DFT results

At the rev-vdW-DF2 level, TiTa₂NbC₄ (I4̄m2, no. 119) shows a density of states within about 0.2 eV of the Fermi level of 0.325 states/eV per atom. At the HSE12s level, the Ba₈Ca (100) surface (I4/mmm, no. 139) (6.4 Å film) shows a density of states within about 0.2 eV of the Fermi level of 1.929 states/eV per atom. According to r²SCAN, TiRuPtAl (P4mm, no. 99) has a density of states within about 0.2 eV of the Fermi level of 0.452 states/eV per atom and a mean Fermi velocity of 3.639 10⁵ m/s. According to HSE, the Sc₃Ru₂Al (110) surface (P4/mmm, no. 123) (6.9 Å film) has a density of states within about 0.2 eV of the Fermi level of 0.543 states/eV per atom.